Computed values

SevenNet-0 (machine-learned potential) run on Hf2TaGe2 in P4/mbm finished: elastic constant C44 = 43.61 GPa, VRH Poisson's ratio = 0.366, speed of sound (longitudinal, polycrystalline) = 4.145 km s⁻¹, polycrystalline transverse sound velocity = 1.903 km s⁻¹, Debye temperature derived from elastic moduli = 243.1 K
HSE06 run on PdTl2(101) surface in I4/mcm, thickness t = 8.7 Å finished: calculated electronic band gap = 0.00 eV [observed: bulk PdTl2 (C16, I4/mcm): band gap = 0 eV (a metal, no gap)]
MACE-MPA-0 (machine-learned potential) run on Al6PAs3Sb2 in P3m1, neutral Sb vacancy (site 1 of 2), 48-atom cell, from the pure elements finished: ΔEf = 2.40 eV
LDA run on VPt12Pd3 in P4/mmm (remark: doubtful: it includes the strain energy of another functional's geometry) finished: enthalpy of formation = -0.14 eV/atom
PBEsol run on La2BiO2 in I4/mmm, Fe substituting for Bi, 20% Fe finished: total magnetic moment per cell = 2.852 μ_B, maximum spin magnetic moment on a single atom = 3.255 μ_B
PBEsol run on NaBeSb(11-20) surface in P6_3/mmc, thickness t = 4.1 Å finished: IP = 4.39 eV
LDA run on Sc8P3S4O in R-3m, Se substituting for P (Se_P), on 1 of 6 sublattice sites finished: density of states N(E) averaged over approximately EF ± 0.4 eV = 0.439 states/eV per atom
LDA run on SrNi4P2 in P42/mnm, (001) surface, 8.7 Å film finished: electron work function = 3.82 eV